Calculations on a Zn atom (neighbours O at 1.91, 1.93 and 2.09 Å; H at 1.72 Å; nearest metal In at 3.16 Å; 1.72 Å from the defect) at an O vacancy holding one H (charge +1; as H on metal; the missing O was bonded to 2 In and 1 Zn; nearest metals Zn at 1.9 Å, In at 2.1 Å, In at 2.3 Å, Ga at 3.2 Å and Ga at 3.3 Å) in melt-quenched amorphous InGaZnO₄ (quench rate 270 K/ps) with r2SCAN (remark: not checked against measurements; a learned potential made the glass; without the cell's charged background, about 0.2 eV higher per unit of positive charge; with the core hole its sign may differ) yield an initial-state Zn 1s core-level binding energy shift relative to the Zn average in the defect-free film of 0.21 eV and a ΔEB(Zn 1s, initial state) with respect to the same site in the defect-free cell of 0.95 eV.